Calculated properties

## Cu2PbCl6 (R3)
r2SCAN+rVV10 results
density of states within about 0.2 eV of the Fermi energy: 0.522 states/eV per atom

## orthorhombic NiSi (Pmmn), [010]–[100] shear strain: +4.5%
MN12-SX results
density of states within about 0.2 eV of the Fermi energy: 0.189 states/eV per atom
mean Fermi velocity ⟨vF⟩: 7.672 10⁵ m/s

## Ta4Mo (R-3m), +0.75% uniaxial strain along [11-20]
TPSS results
density of states within about 0.2 eV of the Fermi energy: 1.057 states/eV per atom

## rhombohedral YPt₂Al (R3̄m)
HSE06 results
density of states within about 0.2 eV of the Fermi energy: 0.431 states/eV per atom
mean Fermi velocity ⟨vF⟩: 6.687 10⁵ m/s

## HfTiC2 (Pmmn)
PBEsol results
density of states within about 0.2 eV of the Fermi energy: 0.149 states/eV per atom
Hill-averaged shear modulus GH: 181.6 GPa
VRH-averaged elastic modulus E: 439.8 GPa
Poisson's ratio νH in the Hill approximation: 0.211
longitudinal sound speed in the polycrystalline material: 7.278 km s⁻¹
polycrystalline shear wave velocity: 4.404 km s⁻¹

## Z phase (TaCrN), -0.75% (001) biaxial strain
r2SCAN+rVV10 results
density of states within about 0.2 eV of the Fermi energy: 0.338 states/eV per atom
strain energy: 3.373 meV per atom
avg. in-plane stress (+ = tension): -6.450 GPa

## L12 TiPd3 (Pm-3m), +2% biaxial strain in the (001) plane
HSEsol results
density of states within about 0.2 eV of the Fermi energy: 0.277 states/eV per atom
mean Fermi velocity ⟨vF⟩: 3.310 10⁵ m/s
strain energy: 9.933 meV per atom
avg. in-plane stress (+ = tension): 5.390 GPa

## cubic ZrCu₂Hg (Fm3̄m), in the unit cell of ZrCu₂Zn
PBEsol+SOC results
density of states within about 0.2 eV of the Fermi energy: 0.304 states/eV per atom
mean Fermi velocity ⟨vF⟩: 5.576 10⁵ m/s

## tetragonal Ta₂WC₂Si (I4mm)
PBEsol results
density of states within about 0.2 eV of the Fermi energy: 0.426 states/eV per atom
Hill-averaged shear modulus GH: 127.8 GPa
VRH-averaged elastic modulus E: 325.1 GPa
second-order elastic constant C11: 438.7 GPa
second-order elastic constant C12: 217.0 GPa
second-order elastic constant C13: 115.2 GPa

## TaRu5Al4 (P4/mmm)
LDA results
density of states within about 0.2 eV of the Fermi energy: 0.600 states/eV per atom

## tetragonal ZrS (P4/nmm)
optB88-vdW results
density of states within about 0.2 eV of the Fermi energy: 0.633 states/eV per atom
mean Fermi velocity ⟨vF⟩: 5.148 10⁵ m/s

## cubic Ba₂CdSbO₆ (Fm3̄m)
r2SCAN+D3(BJ) results
density of states within about 0.2 eV of the Fermi energy: 0.917 states/eV per atom

## L21 NbRu₂Al, uniaxially strained by +1.5% along [111], zero transverse strain
r2SCAN results
density of states within about 0.2 eV of the Fermi energy: 0.042 states/eV per atom
strain energy: 4.136 meV per atom
uniaxial tensile stress (negative in compression): 5.944 GPa

## rock-salt InP (Fm-3m), -1% biaxial strain in the (110) plane
HSE06 results
density of states within about 0.2 eV of the Fermi energy: 0.439 states/eV per atom
mean Fermi velocity ⟨vF⟩: 7.661 10⁵ m/s
strain energy: 1.325 meV per atom
avg. in-plane stress (+ = tension): -1.266 GPa

## Ti3Zn (I4/mmm)
PBEsol results
density of states within about 0.2 eV of the Fermi energy: 0.940 states/eV per atom
mean Fermi velocity ⟨vF⟩: 2.109 10⁵ m/s
intraband plasma frequency ωp (isotropic average): 2.710 eV
Drude ħω_p (ab-plane component): 2.775 eV
free-carrier plasma energy in the c direction: 2.574 eV
bulk resistivity × MFP, directional mean: 17.32 10⁻¹⁶ Ω m²

## Hf3Bi (Pm-3n), on the lattice of Nb3Bi
LDA results
density of states within about 0.2 eV of the Fermi energy: 1.086 states/eV per atom

## monoclinic PtI₂Br₂ (P2/m)
rVV10 results
density of states within about 0.2 eV of the Fermi energy: 0.698 states/eV per atom
Hill-averaged shear modulus GH: 9.31 GPa
VRH-averaged elastic modulus E: 25.18 GPa
Poisson's ratio νH in the Hill approximation: 0.352

## cubic MgRuIrGa (F4̄3m), in the unit cell of MgRuIrSn
HSE06 results
density of states within about 0.2 eV of the Fermi energy: 0.594 states/eV per atom
mean Fermi velocity ⟨vF⟩: 6.951 10⁵ m/s

## Al4NAs3 (Amm2)
PBEsol results
density of states within about 0.2 eV of the Fermi energy: 0.133 states/eV per atom

## hexagonal NbMoCN (P6̄m2)
optB88-vdW results
density of states within about 0.2 eV of the Fermi energy: 0.332 states/eV per atom

## tetragonal Ti₂PdZn (I4/mmm)
r2SCAN results
density of states within about 0.2 eV of the Fermi energy: 1.122 states/eV per atom
mean Fermi velocity ⟨vF⟩: 3.790 10⁵ m/s
intraband plasma frequency ωp (isotropic average): 5.862 eV
Drude ħω_p (ab-plane component): 6.048 eV
free-carrier plasma energy in the c direction: 5.469 eV
bulk resistivity × MFP, directional mean: 6.348 10⁻¹⁶ Ω m²

## monoclinic Sr₂SnSiGe (Pm)
HSE06 results
density of states within about 0.2 eV of the Fermi energy: 0.257 states/eV per atom
Hill-averaged shear modulus GH: 24.20 GPa
VRH-averaged elastic modulus E: 59.90 GPa
Poisson's ratio νH in the Hill approximation: 0.237
longitudinal sound speed in the polycrystalline material: 3.860 km s⁻¹
polycrystalline shear wave velocity: 2.265 km s⁻¹

## rhombohedral MoB₃ (R3̄m), +1.6% (0001) biaxial strain
HSE12s results
density of states within about 0.2 eV of the Fermi energy: 0.098 states/eV per atom
strain energy: 8.996 meV per atom
avg. in-plane stress (+ = tension): 9.905 GPa

## cubic MgScCu₄ (F4̄3m), [111] axis strained uniaxially by -2%
LDA results
density of states within about 0.2 eV of the Fermi energy: 0.522 states/eV per atom
strain energy: 3.500 meV per atom
uniaxial tensile stress (negative in compression): -3.914 GPa